{"compound": "TiF3–OTi(OH)3 + H2O (aqueous Ti–O cleavage, TiO2 cluster model)", "system": "pure-water hydrolysis, 3 explicit water molecules added", "method": "ωB97M-V/C-PCM//B3LYP-D4", "remark": "this method missed its lab check; the metal has fewer neighbors than in many solids, so may react far more easily than its film; the metal may hold too few waters; ωB97M-V's barriers on metals are below measured ones; forms with a further bridge, which can be much lower, were left out", "overall free-energy barrier ΔG‡ (25 °C, largest climb from the reactants or any earlier minimum) [kJ/mol]": 63.9, "log10 of the pseudo-first-order Eyring rate constant per bond in s⁻¹ at 25 °C in pure water": 1.6}
{"compound": "the aqueous cleavage of the Si-N bond of Si(NH2)2F-NHSiH3 (a cluster model of silicon nitride) by H3PO4", "system": "1 further explicit water, etchant at 1 mol/L, associative path", "method": "PBE0-D3(BJ)/SMD//B3LYP-D4", "remark": "this method missed its lab check; probably overstates the barrier, as another protonated group would leave first; ωB97M-V's Si-N barriers are far below those from measured etch rates", "overall free-energy barrier ΔG‡ (25 °C, largest climb from the reactants or any earlier minimum) [kJ/mol]": 32.0, "base-10 logarithm of the per-bond Eyring rate in s⁻¹ at 25 °C and an etchant concentration of 1 mol L⁻¹": 7.2}
{"compound": "aqueous cleavage of the Si-C bond of Si(OH)3-CH2Cl (a cluster model of a low-k film, as made or after a plasma) by water", "system": "associative mechanism in pure water, 3 extra explicit H2O, alternative to the lowest-energy path found", "method": "ωB97M-V/C-PCM//B3LYP-D4", "remark": "this method missed its lab check", "overall free-energy barrier ΔG‡ (25 °C, largest climb from the reactants or any earlier minimum) [kJ/mol]": 176.2}
{"compound": "scission of the Si-N bond of Si(NH2)(OH)2-N(SiH3)2 (a Si3N4 model cluster) by HF2⁻ in aqueous solution", "system": "microsolvated by 3 extra waters, 1 mol/L etchant, associative route, not the most favorable path found", "method": "PBE0-D3(BJ)/SMD//B3LYP-D4", "remark": "this method missed its lab check; ωB97M-V's Si-N barriers are far below those from measured etch rates", "overall free-energy barrier ΔG‡ (25 °C, largest climb from the reactants or any earlier minimum) [kJ/mol]": 63.2}
{"compound": "the aqueous cleavage of the Ge-Si bond of GeH2(OH)-SiH3 (a cluster model of SiGe) by HF", "system": "3 further explicit waters, etchant at 1 mol/L, direct path with no adduct", "method": "LC-ωPBE-D3(BJ)/SMD//B3LYP-D4", "remark": "this method missed its lab check; ωB97M-V's barriers for Ge and SiGe are far above those from measured etch rates", "overall free-energy barrier ΔG‡ (25 °C, largest climb from the reactants or any earlier minimum) [kJ/mol]": 158.4, "base-10 logarithm of the per-bond Eyring rate in s⁻¹ at 25 °C and an etchant concentration of 1 mol L⁻¹": -15.0}
{"compound": "aqueous SiF3-CH2CH2SiH3 + H2O reaction (Si–C cleavage, cluster model of SiC or SiCO)", "system": "associative mechanism in pure water, 3 extra explicit H2O, alternative to the lowest-energy path found", "method": "ωB97M-V/C-PCM//B3LYP-D4", "remark": "this method missed its lab check", "overall free-energy barrier ΔG‡ (25 °C, largest climb from the reactants or any earlier minimum) [kJ/mol]": 157.8}
{"compound": "the aqueous cleavage of the Si-H bond of SiH(SiH3)2-H (a cluster model of silicon) by OH⁻", "system": "1 further explicit water, etchant at 1 mol/L, associative path", "method": "ωB97M-V/SMD//B3LYP-D4", "remark": "this method missed its lab check; with so few waters the separated reactants lie too high, so the etchant seems too reactive", "overall free-energy barrier ΔG‡ (25 °C, largest climb from the reactants or any earlier minimum) [kJ/mol]": 41.1, "base-10 logarithm of the per-bond Eyring rate in s⁻¹ at 25 °C and an etchant concentration of 1 mol L⁻¹": 5.6, "Eyring log(k2/M⁻¹ s⁻¹) per bond at 25 °C and infinite dilution": 5.6}
{"compound": "the aqueous cleavage of the In-O bond of In(OH)2(H2O)-OGa(OH)2(H2O) (a cluster model of an oxide of In, Ga, Zn or Sn, such as IGZO or ITO) by H3PO4", "system": "3 further explicit waters, etchant at 1 mol/L, a path on which the metal first binds the new group", "method": "LC-ωPBE-D3(BJ)/SMD//B3LYP-D4", "remark": "this method missed its lab check; the metal has fewer neighbors than in many solids, so may react far more easily than its film; the metal may hold too few waters; ωB97M-V's barriers on metals are below measured ones; forms with a further bridge, which can be much lower, were left out", "overall free-energy barrier ΔG‡ (25 °C, largest climb from the reactants or any earlier minimum) [kJ/mol]": 44.7, "base-10 logarithm of the per-bond Eyring rate in s⁻¹ at 25 °C and an etchant concentration of 1 mol L⁻¹": 5.0}
{"compound": "the aqueous oxidation of the Si-Si bond of Si(SiH3)(OH)2-SiH3 (a cluster model of silicon) by H2O2 with H3O⁺", "system": "3 further explicit waters, etchant at 1 mol/L, its parts already together, multistep oxidation", "method": "ωB97M-V/SMD//B3LYP-D4", "remark": "this method missed its lab check", "overall free-energy barrier ΔG‡ (25 °C, largest climb from the reactants or any earlier minimum) [kJ/mol]": 90.6, "log10 of the Eyring rate constant per bond (s⁻¹) at 25 °C and 1 M preassociated etchant": -3.1}
{"compound": "oxidation of the Ge–Si bond in Ge(OSiH3)2(SiH3)-SiH3 (a cluster model of native-oxide-covered SiGe) by aqueous peracetic acid", "system": "3 additional H2O treated explicitly, etchant at 1 mol dm⁻³, oxidation in one elementary step as an alternative to the lowest route found", "method": "ωB97M-V/C-PCM//B3LYP-D4", "remark": "this method missed its lab check; ωB97M-V's barriers for Ge and SiGe are far above those from measured etch rates", "overall free-energy barrier ΔG‡ (25 °C, largest climb from the reactants or any earlier minimum) [kJ/mol]": 111.6}
{"compound": "aqueous cleavage of the Si-H bond of Si(OSiH3)3-H (a cluster model of silicon's native oxide) by HF with acetic acid", "system": "3 additional explicit water molecules, 1 M preassociated etchant, associative pathway", "method": "LC-ωPBE-D3(BJ)/SMD//B3LYP-D4", "remark": "this method missed its lab check", "overall free-energy barrier ΔG‡ (25 °C, largest climb from the reactants or any earlier minimum) [kJ/mol]": 82.7, "log10 of the Eyring rate constant per bond (s⁻¹) at 25 °C and 1 M preassociated etchant": -1.7}
{"compound": "aqueous reaction between HF and Si(CH2SiH3)2(OH)-CH2SiH3 (a cluster analogue of SiC or SiCO) that breaks the Si–C linkage", "system": "1 M etchant, +3 explicit H2O, dissociative route", "method": "ωB97M-V/SMD//B3LYP-D4", "remark": "this method missed its lab check", "overall free-energy barrier ΔG‡ (25 °C, largest climb from the reactants or any earlier minimum) [kJ/mol]": 149.3, "base-10 logarithm of the per-bond Eyring rate in s⁻¹ at 25 °C and an etchant concentration of 1 mol L⁻¹": -13.4, "Eyring log(k2/M⁻¹ s⁻¹) per bond at 25 °C and infinite dilution": -13.4}
{"compound": "the aqueous cleavage of the Si-O bond of Si(OH)3-OAl(OH)2(H2O) (a cluster model of a silicate of Al) by water", "system": "3 further explicit waters, in pure water, an alternative to the lowest path found, associative path", "method": "LC-ωPBE-D3(BJ)/SMD//B3LYP-D4", "remark": "this method missed its lab check; the metal has fewer neighbors than in many solids, so may react far more easily than its film; the metal may hold too few waters; forms with a further bridge, which can be much lower, were left out", "overall free-energy barrier ΔG‡ (25 °C, largest climb from the reactants or any earlier minimum) [kJ/mol]": 81.9}
{"compound": "Si-N bond breaking in silicon nitride (modeled by the cluster Si(OH)3-NH2) by H2O with assistance from F⁻ in aqueous solution", "system": "microsolvated by 3 extra waters, 1 mol/L etchant, associative route", "method": "ωB97M-V/C-PCM//B3LYP-D4", "remark": "this method missed its lab check; a lower path may exist; ωB97M-V's Si-N barriers are far below those from measured etch rates", "overall free-energy barrier ΔG‡ (25 °C, largest climb from the reactants or any earlier minimum) [kJ/mol]": 57.0, "base-10 logarithm of the per-bond Eyring rate in s⁻¹ at 25 °C and an etchant concentration of 1 mol L⁻¹": 2.8}
{"compound": "Si-Si bond-breaking attack of OH⁻(aq) on the Si(SiH3)2(OH)-SiH3 cluster model of silicon", "system": "microsolvated by 3 extra waters, 1 mol/L etchant, associative route", "method": "ωB97M-V/C-PCM//B3LYP-D4", "remark": "this method missed its lab check", "overall free-energy barrier ΔG‡ (25 °C, largest climb from the reactants or any earlier minimum) [kJ/mol]": 52.5, "base-10 logarithm of the per-bond Eyring rate in s⁻¹ at 25 °C and an etchant concentration of 1 mol L⁻¹": 3.6}
{"compound": "Al–Sb bond cleavage in Al(OH)2(H2O)-SbH2 (a cluster model of AlSb) by HBr in aqueous solution", "system": "3 additional explicit water molecules, 1 M preassociated etchant, incoming ligand binds to the metal first", "method": "LC-ωPBE-D3(BJ)/SMD//B3LYP-D4", "remark": "this method missed its lab check; the metal has fewer neighbors than in many solids, so may react far more easily than its film; the metal may hold too few waters; ωB97M-V's barriers on metals are below measured ones", "overall free-energy barrier ΔG‡ (25 °C, largest climb from the reactants or any earlier minimum) [kJ/mol]": 43.1, "log10 of the Eyring rate constant per bond (s⁻¹) at 25 °C and 1 M preassociated etchant": 5.3}
{"compound": "the aqueous cleavage of the Si-Cl bond of SiH2(SiH3)-Cl (a cluster model of silicon after a halogen's etch) by water (helped by HF)", "system": "3 further explicit waters, etchant at 1 mol/L, an alternative to the lowest path found, direct path with no adduct", "method": "ωB97M-V/C-PCM//B3LYP-D4", "remark": "this method missed its lab check", "overall free-energy barrier ΔG‡ (25 °C, largest climb from the reactants or any earlier minimum) [kJ/mol]": 53.1}
{"compound": "the aqueous cleavage of the Zr-O bond of Zr(OH)2F-OZr(OH)3 (a cluster model of ZrO2) by F⁻", "system": "3 further explicit waters, etchant at 1 mol/L, an alternative to the lowest path found, a path on which the metal first binds the new group", "method": "PBE0-D3(BJ)/SMD//B3LYP-D4", "remark": "this method missed its lab check; the metal has fewer neighbors than in many solids, so may react far more easily than its film; the metal may hold too few waters; ωB97M-V's barriers on metals are below measured ones; forms with a further bridge, which can be much lower, were left out", "overall free-energy barrier ΔG‡ (25 °C, largest climb from the reactants or any earlier minimum) [kJ/mol]": 50.8}
{"compound": "Si–N bond scission by aqueous HF/H3PO4 in the SiN_x model cluster SiF3-NHSiH3", "system": "3 additional explicit water molecules, 1 M preassociated etchant, associative pathway", "method": "r²SCAN-D4/SMD//B3LYP-D4", "remark": "this method missed its lab check; rough, as its top isn't a saddle; ωB97M-V's Si-N barriers are far below those from measured etch rates", "Δ‡G at 25 °C (greatest increase from the reactants or any preceding local minimum, counting those off the path) [kJ/mol]": 51.1, "log10 of the Eyring rate constant per bond (s⁻¹) at 25 °C and 1 M preassociated etchant": 3.8}
{"compound": "ethylenediamine-assisted hydrolysis of the Si–O bond in Si(OSiH3)2(OH)-OSiH3 (SiO2 cluster model) in aqueous solution", "system": "microsolvated by 3 extra waters, 1 mol/L etchant, associative route, not the most favorable path found", "method": "LC-ωPBE-D3(BJ)/SMD//B3LYP-D4", "remark": "this method missed its lab check", "overall free-energy barrier ΔG‡ (25 °C, largest climb from the reactants or any earlier minimum) [kJ/mol]": 52.4}
{"compound": "hydrolysis of the Si-Si bond in Si(OH)F2-SiH3 (a cluster model of silicon) in aqueous solution", "system": "associative pathway in pure water, 3 extra explicit H2O", "method": "ωB97M-V/SMD//B3LYP-D4", "remark": "this method missed its lab check", "overall free-energy barrier ΔG‡ (25 °C, largest climb from the reactants or any earlier minimum) [kJ/mol]": 93.3, "log10 of the pseudo-first-order Eyring rate constant per bond in s⁻¹ at 25 °C in pure water": -3.6}
{"compound": "the aqueous cleavage of the Si-O bond of Si(OSi(OH)3)2F-OSi(OH)3 (a cluster model of SiO2) by HF", "system": "3 further explicit waters, etchant at 1 mol/L, associative path", "method": "ωB97M-V/C-PCM//B3LYP-D4", "remark": "this method missed its lab check", "overall free-energy barrier ΔG‡ (25 °C, largest climb from the reactants or any earlier minimum) [kJ/mol]": 63.2, "base-10 logarithm of the per-bond Eyring rate in s⁻¹ at 25 °C and an etchant concentration of 1 mol L⁻¹": 1.7}
{"compound": "scission of the germanium–oxygen bond in GeF3-OSiH3 (a molecular model for the oxide of SiGe) by H3PO4 in water", "system": "microsolvated by 3 extra waters, 1 mol/L etchant, associative route", "method": "PBE0-D3(BJ)/SMD//B3LYP-D4", "remark": "this method missed its lab check", "overall free-energy barrier ΔG‡ (25 °C, largest climb from the reactants or any earlier minimum) [kJ/mol]": 48.1, "base-10 logarithm of the per-bond Eyring rate in s⁻¹ at 25 °C and an etchant concentration of 1 mol L⁻¹": 4.4}
{"compound": "H3PO4-assisted Si-O hydrolysis step in aqueous etching of SiO2 (modeled by the Si(OH)3-OSi(OH)3 cluster)", "system": "microsolvated by 3 extra waters, 1 mol/L etchant, associative route, not the most favorable path found", "method": "ωB97M-V/SMD//B3LYP-D4", "remark": "this method missed its lab check", "overall free-energy barrier ΔG‡ (25 °C, largest climb from the reactants or any earlier minimum) [kJ/mol]": 91.7}
{"compound": "the aqueous cleavage of the Si-O bond of Si(OH)2F-OSiH3 (a cluster model of SiO2) by HF with H3PO4", "system": "3 further explicit waters, etchant at 1 mol/L, its parts already together, associative path", "method": "PBE0-D3(BJ)/SMD//B3LYP-D4", "remark": "this method missed its lab check", "overall free-energy barrier ΔG‡ (25 °C, largest climb from the reactants or any earlier minimum) [kJ/mol]": 45.4, "log10 of the Eyring rate constant per bond (s⁻¹) at 25 °C and 1 M preassociated etchant": 4.8}
{"compound": "Si–O bond cleavage in the silicon oxynitride cluster model Si(NH2)2(OH)-OSiH3 by HF in aqueous solution", "system": "microsolvated by 3 extra waters, 1 mol/L etchant, associative route", "method": "DLPNO-CCSD(T)/CBS//B3LYP-D4 plus ωB97M-V/SMD solvation", "remark": "this method missed its lab check; probably overstates the barrier, as another protonated group would leave first", "overall free-energy barrier ΔG‡ (25 °C, largest climb from the reactants or any earlier minimum) [kJ/mol]": 78.8, "base-10 logarithm of the per-bond Eyring rate in s⁻¹ at 25 °C and an etchant concentration of 1 mol L⁻¹": -1.0}
{"compound": "the aqueous cleavage of the Si-H bond of SiH2(SiH3)-H (a cluster model of silicon) by HF", "system": "3 further explicit waters, etchant at 1 mol/L, direct path with no adduct", "method": "r²SCAN-D4/SMD//B3LYP-D4", "remark": "this method missed its lab check", "overall free-energy barrier ΔG‡ (25 °C, largest climb from the reactants or any earlier minimum) [kJ/mol]": 76.4, "base-10 logarithm of the per-bond Eyring rate in s⁻¹ at 25 °C and an etchant concentration of 1 mol L⁻¹": -0.6}
{"compound": "aqueous-phase Cl2 oxidation of the Si(SiH3)2(OH)-SiH3 cluster model of Si at its Si-Si bond", "system": "3 additional explicit water molecules, 1 M etchant, single-step oxidation", "method": "PBE0-D3(BJ)/SMD//B3LYP-D4", "remark": "this method missed its lab check", "overall free-energy barrier ΔG‡ (25 °C, largest climb from the reactants or any earlier minimum) [kJ/mol]": 49.6, "base-10 logarithm of the per-bond Eyring rate in s⁻¹ at 25 °C and an etchant concentration of 1 mol L⁻¹": 4.1}
{"compound": "the aqueous oxidation of the Si-H bond of Si(OSiH3)3-H (a cluster model of silicon's native oxide) by H2O2 with HCl", "system": "3 further explicit waters, etchant at 1 mol/L, its parts already together, multistep oxidation", "method": "ωB97M-V/SMD//B3LYP-D4", "remark": "this method missed its lab check", "overall free-energy barrier ΔG‡ (25 °C, largest climb from the reactants or any earlier minimum) [kJ/mol]": 126.8, "log10 of the Eyring rate constant per bond (s⁻¹) at 25 °C and 1 M preassociated etchant": -9.4}
{"compound": "aqueous cleavage of the Si-Si bond of Si(OH)3-SiH2CH3 (a cluster model of carbon-doped silicon) by OH⁻", "system": "microsolvated by 3 extra waters, 1 mol/L etchant, associative route, not the most favorable path found", "method": "PBE0-D3(BJ)/SMD//B3LYP-D4", "remark": "this method missed its lab check", "overall free-energy barrier ΔG‡ (25 °C, largest climb from the reactants or any earlier minimum) [kJ/mol]": 57.0}
{"compound": "Zn(OH)(H2O)2-OGa(OH)2(H2O) + HF2⁻ reaction in water (Zn-O cleavage, cluster model of In, Ga, Zn or Sn oxide, e.g. IGZO, ITO)", "system": "1 M etchant, 3 more waters treated explicitly, bond from the metal to the incoming group forms first", "method": "ωB97M-V/C-PCM//B3LYP-D4", "remark": "this method missed its lab check; the metal has fewer neighbors than in many solids, so may react far more easily than its film; the metal may hold too few waters; ωB97M-V's barriers on metals are below measured ones; forms with a further bridge, which can be much lower, were left out", "overall free-energy barrier ΔG‡ (25 °C, largest climb from the reactants or any earlier minimum) [kJ/mol]": 16.8, "base-10 logarithm of the per-bond Eyring rate in s⁻¹ at 25 °C and an etchant concentration of 1 mol L⁻¹": 9.9}
{"compound": "aqueous cleavage of the Si-O bond of Si(OH)3-OC2H5 (a cluster model of deposited SiO2) by HF2⁻", "system": "microsolvated by 3 extra waters, 1 mol/L etchant, associative route, not the most favorable path found", "method": "ωB97M-V/C-PCM//B3LYP-D4", "remark": "this method missed its lab check", "overall free-energy barrier ΔG‡ (25 °C, largest climb from the reactants or any earlier minimum) [kJ/mol]": 51.7}